First-principles data

crystal	space group	case	method	remark	result	experimental value
Ba2CaCu2Tl2O8	I4/mmm	+2.4% uniaxial strain along [100]	r2SCAN	-	unit-cell parameter c 29.82 Å; ρ 7.252 g/cm3; mean distance to the closest neighbouring atom 2.104 Å; minimum first-shell coordination distance d_min of Cu 1.909 Å; largest Cu–ligand distance in the first coordination shell 1.970 Å; avg. transverse strain ε_T -0.694 %	unstrained Ba2CaCu2Tl2O8 (2212, I4/mmm): density = 7.46 g/cm³ (theoretical density of ideal crystal); unstrained Ba2CaCu2Tl2O8 (2212, tetragonal, I4/mmm): a = 3.85, c = 29.55 Å
CuDy2Ga	P4/mmm	uniaxial strain ε = -0.75% along [001]	HSE06	not the ground state	net spin moment 2.62 μB/atom	-
C14H12F12I2N2	P-1	-	PET-MAD-S 1.6+D3(BJ) (machine-learned potential)	without LO-TO splitting	ω_max(Γ) 3102 cm⁻¹	-
elpasolite Cl6Cs2NaTb	-	-	r2SCANh	-	mean atomic volume 31.2 Å3/atom	-